Q: What does SevenNet-l3i5+D3(BJ) (machine-learned potential) give for triclinic In3GaAl4N8 (P1)?
A: The ΔE_mix vs. Cm GaAlN2 and Cm InAlN2 is 12.47 meV atom⁻¹.